Simulation summary

When silver tin antimonide (Ag4SnSb) (P4/mmm) (+0.5% isotropic strain within the (110) plane) is calculated with hybrid DFT (HSE06) (remark: doubtful: the k-mesh, or the interpolation on it, may be too coarse), the energy relative to the unstrained structure is -0.086 meV atom⁻¹ and the ⟨σ∥⟩ (tension positive) is -0.016 GPa.